Calculated properties

We ran HSE on the (11-20) surface plane of trigonal FeCo4Ni (P3m1) (film thickness 7.4 Å) and found that its theoretical VBM–CBM gap is 0.0 eV. We ran r²SCAN on Si(Fe) in rhombohedral LiLa2FeO6 (R-3) (1 out of 4) (remark: not the ground state) and found that its a is 5.432 Å, its c-axis lattice parameter is 13.06 Å, its avg. dopant–NN distance (6 neighbors) is 1.788 Å and its atomic volume change ΔΩ/Ω0 is -0.740 %. When a neutral O vacancy (5-fold site) in Ca6InO8 (Fm-3m) (30-atom cell, from the pure elements) is calculated with r²SCAN, the formation energy E_f is 0.7 eV. When Ru-site vanadium in L21 NbRu2Al (1 out of 16) is calculated with GGA-PBEsol, the N(E) within ~0.4 eV of EF is 0.222 states/eV per atom, the spin polarization ratio near the Fermi energy is -23.81 %, the total magnetization of the cell is 2.881 μ_B and the highest spin moment of any atom is 1.804 μ_B. We ran DFT-LDA on rhombohedral Bi8Se5Cl (R-3m) (distant dopant pair) (remark: doubtful: it includes the strain energy of another functional's geometry) and found that its pair association energy (negative favors association) is 0.247 eV. We ran MACE-MPA-0 (machine-learned potential) on monoclinic Ca3EuGe2As4 (Cm) and found that its bulk elastic modulus is 46 GPa. When the (001) surface of TiSnS4 (P21/c) (6.1 Å film) is calculated with r²SCAN, the mean nearest-neighbor separation is 2.326 Å, the film thickness (nucleus to nucleus) is 5.268 Å and the minimum interatomic distance is 2.059 Å. When a neutral Ag vacancy (site 3 of 3) in Ca2Ag4ZnAl3 (P-4m2) (30-atom cell, from the pure elements) is calculated with HSE (remark: doubtful: it includes the strain energy of another functional's geometry), the formation energy E_f is 0.8 eV. When the (10-10) surface plane of rhombohedral BaRh2In (R-3m) (film thickness 6.7 Å) is calculated with GGA-PBEsol, the electron work function is 3.3 eV. We ran MVS on v(Cu)⁰ in tetragonal Zr4CuP (P4/mcc) (supercell of 24 atoms) and found that its N(E) within ~0.4 eV of EF is 0.795 states/eV per atom. We ran GGA-PBEsol on orthorhombic Zr2RuRh (Amm2) and found that its N(E) within ~0.4 eV of EF is 0.515 states/eV per atom, its arithmetic mean of the Voigt and Reuss shear moduli is 58.93 GPa, its Young's modulus (Voigt–Reuss–Hill average) is 159.7 GPa, its highest zone-center phonon frequency of the computed cell is 239.8 1/cm, its Voigt-Reuss-Hill Poisson ratio ν_VRH is 0.355 and its aggregate compressional wave velocity VP is 5.332 km/s. When Pd3Al (I4/mcm) is calculated with GGA-PBEsol, the formation energy from the elements is -0.7 eV atom⁻¹. We ran HSE on hexagonal WAl5 (P6322) and found that its N(E) within ~0.4 eV of EF is 0.156 states/eV per atom. We ran GGA-PBEsol on the (100) surface plane of orthorhombic Mg2ZnO3 (Cmc21) (film thickness 4.9 Å) and found that its electron affinity (EA) is 2.9 eV. When a neutral Ge vacancy in Nb5BGe3 (P63/mcm) (36-atom cell) is calculated with AM05, the N(E) within ~0.4 eV of EF is 0.505 states/eV per atom. We ran OFR2 on the (100) surface plane of tetragonal PdAu2In (I-4m2) (film thickness 10.3 Å) (remark: doubtful: it includes the strain energy of another functional's geometry) and found that its specific surface energy is 1.1 J/m^2. When Ba4Sr3MgSi4 (Pm) is calculated with r²SCAN, the formation energy from the elements is -0.4 eV atom⁻¹. We ran GGA-PBEsol on a thin (001)-oriented layer of Ca3InGa (~8 Å thick ({110} of the parent tetragonal lattice), outermost Ca replaced by Ba) and found that its mean nearest-neighbor separation is 3.174 Å, its distance between the outermost atomic planes is 6.427 Å and its substituent–host NN distance in the slab is 3.232 Å. When rhombohedral Co2Cu5 (R-3m) is calculated with r²SCAN, the a is 2.505 Å and the c-axis lattice parameter is 43.40 Å. We ran GGA-PBEsol on Ag(Pt) (next to 10 Pt and 2 W) in tetragonal WPt8 (I4/mmm) (1 out of 24) and found that its N(E) within ~0.4 eV of EF is 0.763 states/eV per atom. We ran TM on In substituting for Cd (site 1 of 6) in Cd2SSe (Pm) (1 in 12) (remark: doubtful: it includes the strain energy of another functional's geometry) and found that its ΔE_sub is 0.7 eV. When tetragonal CaMgAu2 (P4/mmm) is calculated with r²SCAN, the a is 3.439 Å and the c-axis lattice parameter is 6.912 Å. In experiments on undoped SnO2 (rutile, P42/mnm), the band gap is 3.5 eV. We ran r²SCAN on As(O) in cubic SnO2 (Pa-3) (1 out of 16) and found that its theoretical maximum bandgap in the neighbourhood of the Fermi energy is 0.593 eV and its theoretical energy gap between occupied and unoccupied states is 0.000 eV. When Hf(In) (site 1 of 3) in orthorhombic In3GaAl3P7 (Imm2) (1 out of 6) is calculated with HSE (remark: doubtful: a missing or small moment may come from starting with too little spin, or none), the theoretical maximum bandgap in the neighbourhood of the Fermi energy is 1.562 eV, the total magnetization of the cell is 0.000 μ_B and the highest spin moment of any atom is 0.000 μ_B.